Computed values

When the reaction O-H* + Mo(NMe2)4 → O-Mo(NMe2)3* + HNMe2 (Mo(NMe2)4 = tetrakis(dimethylamido)molybdenum) at a full inhibitor layer of aniline (bound by aniline + OH* → C6H6N* + H2O; 4.5 per nm²), less one molecule per cell, on amorphous Al2O3 with 7.2 OH per nm² (1.11 nm² cell, gas at 10 Pa) is calculated with transition-state theory on r²SCAN+rVV10 (remark: not checked against measurements; from a constrained structure, not a true saddle; one patch of a glass that a learned potential made; the final products' energy is unknown; the slab has a lower form; with estimated vibrations), the log₁₀ of the net reaction rate per surface site (s⁻¹) at 150 °C, side reactions ignored is -55.1, the log₁₀ of the net reaction rate per surface site (s⁻¹) at 250 °C, side reactions ignored is -45.6 and the log₁₀ of the net reaction rate per surface site (s⁻¹) at 350 °C, side reactions ignored is -39.1.
When the reaction [C4H9S]* + Hf(NMe2)4 → NMe2* + [C4H9S]Hf(NMe2)3 (Hf(NMe2)4 = tetrakis(dimethylamido)hafnium) at a full inhibitor layer of butanethiol (bound by BuSH + OH* → C4H9S* + H2O; 5.2 per nm²) on amorphous InGaZnO4 with 6.9 OH per nm² (1.16 nm² cell, gas at 10 Pa) is calculated with transition-state theory on rev-vdW-DF2//r²SCAN+rVV10 (remark: not checked against measurements; a higher saddle may lie on the way; from a constrained structure, not a true saddle; one patch of a glass that a learned potential made; the separated products may be too high; the slab has a lower form; with estimated vibrations), the log₁₀ of the net reaction rate per surface site (s⁻¹) at 150 °C, side reactions ignored is -28.6, the log₁₀ of the net reaction rate per surface site (s⁻¹) at 250 °C, side reactions ignored is -24.2 and the log₁₀ of the net reaction rate per surface site (s⁻¹) at 350 °C, side reactions ignored is -21.2.
When the reaction [C7H5O2]* + Ru(tmm)(CO)3 → [C7H5O2]Ru(tmm)(CO)2* + CO (Ru(tmm)(CO)3 = tricarbonyl(trimethylenemethane)ruthenium) at a full inhibitor layer of benzoic acid (bound by PhCOOH + NH2* → C7H5O2* + NH3; 4.3 per nm²), less one molecule per cell, on a-Si$_3$N$_4$ with an areal density of 4.3 per nm² for NH$_2$ and 4.3 per nm² for NH (supercell area 1.16 nm², p$_{gas}$ = 10 Pa) is calculated with transition-state theory on rev-vdW-DF2//r²SCAN+rVV10 (remark: not checked against measurements; its edge-sharing tetrahedra may be unusually reactive; one patch of a glass that a learned potential made; the slab has a lower form; with estimated vibrations), the log₁₀ of the net reaction rate per surface site (s⁻¹) at 150 °C, side reactions ignored is -18.6, the log₁₀ of the net reaction rate per surface site (s⁻¹) at 250 °C, side reactions ignored is -15.1 and the log₁₀ of the net reaction rate per surface site (s⁻¹) at 350 °C, side reactions ignored is -12.6.
We ran transition-state theory on HSE06-D3(BJ)//r²SCAN+rVV10 on the reaction O-H* + Hf(NMe2)4 → O-Hf(NMe2)3* + HNMe2 (Hf(NMe2)4 = tetrakis(dimethylamido)hafnium) at a full inhibitor layer of 1,2,4-triazole (bound by triazole + OH* → C2H2N3* + H2O; 4.2 per nm²) on a-HfO$_2$ with a surface OH coverage of 6.7 per nm² (supercell area 1.19 nm², p$_{gas}$ = 10 Pa) (remark: not checked against measurements; a surface atom is drawn up, over an unknown barrier; one patch of a glass that a learned potential made; with estimated vibrations) and found that its log₁₀ of the net reaction rate per surface site (s⁻¹) at 150 °C, side reactions ignored is -7.6, its log₁₀ of the net reaction rate per surface site (s⁻¹) at 250 °C, side reactions ignored is -7.6 and its log₁₀ of the net reaction rate per surface site (s⁻¹) at 350 °C, side reactions ignored is -7.5.
When the reaction Ru(CO)3(dmbd·H)* + H2 → Ru(CO)2(dmbd·H)(H2)* + CO on methylated amorphous SiO2 (a model of SiOCH), with 2.8 Si-CH3 and 1.4 OH per nm², carrying the product of O-H* + Ru(dmbd)(CO)3 → O-Ru(CO)3(dmbd·H)* (supercell area 1.45 nm², p$_{gas}$ = 10 Pa) is calculated with transition-state theory on rev-vdW-DF2//r²SCAN+rVV10 (remark: not checked against measurements; one patch of a glass that a learned potential made; the ligand could probably leave far faster unaided; the saddle may be that of another motion; the slab may have a lower form; with estimated vibrations), the log₁₀ of the net reaction rate per surface site (s⁻¹) at 150 °C, side reactions ignored is -13.3, the log₁₀ of the net reaction rate per surface site (s⁻¹) at 250 °C, side reactions ignored is -10.0, the log₁₀ of the net reaction rate per surface site (s⁻¹) at 350 °C, side reactions ignored is -7.8 and the log₁₀ of the net reaction rate per surface site (s⁻¹) at 450 °C, side reactions ignored is -6.2.
We ran transition-state theory on rev-vdW-DF2//r²SCAN+rVV10 on the reaction Mo(NMe2)4 → C8H23MoN4* + H* (by C-H scission; Mo(NMe2)4 = tetrakis(dimethylamido)molybdenum) at a full inhibitor layer of acetylacetone (enol) (bound by Hacac → C5H7O2* + ½ H2; 2.7 per nm²), less one molecule per cell, on bare W(110) surface (supercell area 1.48 nm², p$_{gas}$ = 10 Pa) (remark: not checked against measurements; an unconfirmed saddle; assumes that the H is carried off; its electronic state is in doubt; with estimated vibrations) and found that its log₁₀ of the net reaction rate per surface site (s⁻¹) at 150 °C, side reactions ignored is -1.7, its log₁₀ of the net reaction rate per surface site (s⁻¹) at 250 °C, side reactions ignored is -2.5 and its log₁₀ of the net reaction rate per surface site (s⁻¹) at 350 °C, side reactions ignored is -3.1.
We ran transition-state theory on r²SCAN+rVV10 on the reaction Ru(dmbd)(CO)3 → Ru(CO)3* + dmbd* (Ru(dmbd)(CO)3 = tricarbonyl(2,3-dimethylbutadiene)ruthenium) at a full inhibitor layer of acetylacetone (enol) (bound by Hacac → C5H7O2* + ½ H2; 3.4 per nm²) on bare TiN(100) surface (supercell area 1.78 nm², p$_{gas}$ = 10 Pa) (remark: not checked against measurements; from a constrained structure, not a true saddle; its electronic state is in doubt; the final products' energy is unknown; with estimated vibrations) and found that its log₁₀ of the net reaction rate per surface site (s⁻¹) at 150 °C, side reactions ignored is -72.0, its log₁₀ of the net reaction rate per surface site (s⁻¹) at 250 °C, side reactions ignored is -58.9 and its log₁₀ of the net reaction rate per surface site (s⁻¹) at 350 °C, side reactions ignored is -50.0.
We ran transition-state theory on optB88-vdW//r²SCAN+rVV10 on the reaction [C4H7O]* + Mo(cht)(CO)3 → [C4H7O]Mo(cht)(CO)2* + CO (Mo(cht)(CO)3 = tricarbonyl(cycloheptatriene)molybdenum) at a full inhibitor layer of butanal (bound by butanal → C4H7O* + ½ H2; 5.9 per nm²), less one molecule per cell, on bare Mo(110) surface (supercell area 1.54 nm², p$_{gas}$ = 10 Pa) (remark: not checked against measurements; a spectator ligand has slipped on or left its metal; an unconfirmed saddle; with estimated vibrations) and found that its log₁₀ of the net reaction rate per surface site (s⁻¹) at 150 °C, side reactions ignored is -29.5, its log₁₀ of the net reaction rate per surface site (s⁻¹) at 250 °C, side reactions ignored is -24.7 and its log₁₀ of the net reaction rate per surface site (s⁻¹) at 350 °C, side reactions ignored is -21.4.
We ran transition-state theory on r²SCAN+rVV10 on the reaction HfCp(OMe)3 → Hf(C5H5)(OMe)2* + OMe* (with one of the surface's OH pulled off it and onto the Hf, so that the unit has no bond to the surface; HfCp(OMe)3 = (cyclopentadienyl)trimethoxohafnium) on Cu$_2$O(100) with bridging OH at an areal density of 5.6/nm², standing in for copper's native oxide (supercell area 1.43 nm², p$_{gas}$ = 10 Pa) (remark: this method missed its lab check on sticking probabilities; a product has no bond to the surface, and might desorb; the product can fall back, so it assumes a further step that takes 1 s; with estimated vibrations) and found that its log₁₀ of the net reaction rate per surface site (s⁻¹) at 150 °C, side reactions ignored is -2.1, its log₁₀ of the net reaction rate per surface site (s⁻¹) at 250 °C, side reactions ignored is -5.0, its log₁₀ of the net reaction rate per surface site (s⁻¹) at 350 °C, side reactions ignored is -7.0 and its log₁₀ of the net reaction rate per surface site (s⁻¹) at 450 °C, side reactions ignored is -8.4.
We ran transition-state theory on optB88-vdW//r²SCAN+rVV10 on the reaction Hf(NMe2)4 → C8H23HfN4* + H* (by C-H scission; Hf(NMe2)4 = tetrakis(dimethylamido)hafnium) at a full inhibitor layer of 3-hexyne (bound by hexyne → C6H9* + ½ H2; 3.2 per nm²), less one molecule per cell, on bare Ru(0001) surface (supercell area 1.57 nm², p$_{gas}$ = 10 Pa) (remark: not checked against measurements; assumes that the H is carried off; with estimated vibrations) and found that its log₁₀ of the net reaction rate per surface site (s⁻¹) at 150 °C, side reactions ignored is -8.3, its log₁₀ of the net reaction rate per surface site (s⁻¹) at 250 °C, side reactions ignored is -8.0 and its log₁₀ of the net reaction rate per surface site (s⁻¹) at 350 °C, side reactions ignored is -7.8.
When the reaction [C2H5O]* + Hf(NMe2)4 → NMe2* + [C2H5O]Hf(NMe2)3 (Hf(NMe2)4 = tetrakis(dimethylamido)hafnium) at a full inhibitor layer of ethanol (bound by EtOH + OH* → C2H5O* + H2O; 4.7 per nm²), less one molecule per cell, on a-Ta$_2$O$_5$ with a surface OH coverage of 4.7 per nm² (supercell area 1.27 nm², p$_{gas}$ = 10 Pa) is calculated with transition-state theory on optB88-vdW//r²SCAN+rVV10 (remark: not checked against measurements; in the adsorbed product the ligand only bridges to the surface; no saddle was found; one patch of a glass that a learned potential made; the products lie above the transition state; the slab has a lower form; with estimated vibrations), the log₁₀ of the net reaction rate per surface site (s⁻¹) at 150 °C, side reactions ignored is 3.6, the log₁₀ of the net reaction rate per surface site (s⁻¹) at 250 °C, side reactions ignored is 4.0 and the log₁₀ of the net reaction rate per surface site (s⁻¹) at 350 °C, side reactions ignored is 3.9.
We ran transition-state theory on r²SCAN+rVV10 on the reaction Ru(tmm)(CO)3 → Ru(CO)3* + tmm* (Ru(tmm)(CO)3 = tricarbonyl(trimethylenemethane)ruthenium) at a full inhibitor layer of bis(dimethylamino)dimethylsilane (bound by SiMe2(NMe2)2 → SiC4H12N* + C2H6N*; 1.3 per nm²), less one molecule per cell, on bare C54-TiSi2(001) (1.57 nm² cell, gas at 10 Pa) (remark: not checked against measurements; an upper limit; other bonds change too; the slab has a lower form; with estimated vibrations) and found that its log₁₀ of the net reaction rate per surface site (s⁻¹) at 150 °C, side reactions ignored is 4.2, its log₁₀ of the net reaction rate per surface site (s⁻¹) at 250 °C, side reactions ignored is 4.2 and its log₁₀ of the net reaction rate per surface site (s⁻¹) at 350 °C, side reactions ignored is 4.1.